Computed values

Compound	Symmetry	Case	measured	Theory	Result
Al2O3	R-3	Ce(Al) (site 2 of 3), substituted fraction x = 1/16	undoped Al2O3 (phase not stated): band gap = 8.8 eV (direct)	mBJ	calculated width of the largest electronic gap close to E_F 3.539 eV; calculated electronic gap between occupied and empty levels 2.020 eV
Al5P2As3	Imm2	-	-	GGA-PBEsol	volume per atom 21.9 Å³/atom
InGaScAlO6	R3	-	-	MACE-MPA-0 (machine-learned potential)	K_0 183 GPa
GeSiO4(001) surface	P2_1	7.0 Å thick film	-	PBE+D3	ionisation energy 8.01 eV